[r2SCAN on HSE06 geometries] monoclinic gallia, tin–zinc complex (SnGa–ZnGa), net charge +1, spin state S = 1/2, lattice sites: Ga (4 × O, d_avg = 1.84 Å) and Ga (6 × O, d_avg = 2.00 Å), symmetry ~Cs: total net spin on gallium atoms = -0.02 electrons, total net spin on oxygen atoms = 0.98 electrons, total net spin on tin atoms = 0.00 electrons, total net spin on zinc atoms = 0.04 electrons
[PBEsol on HSE06 geometries] wurtzite gallium(III) nitride (P63mc, No. 186), manganese–scandium complex (MnGa–ScGa), charge state +1, total spin 3/2, point group approx. Cs: total net spin on gallium atoms = 0.14 electrons, total net spin on manganese atoms = 2.66 electrons, total net spin on nitrogen atoms = 0.19 electrons, total net spin on scandium atoms = 0.02 electrons